- Cu1 P2 Se6 W1 (C2): LDA (remark: doubtful: it includes the strain energy of another functional's geometry) ΔH_f -0.02 eV/atom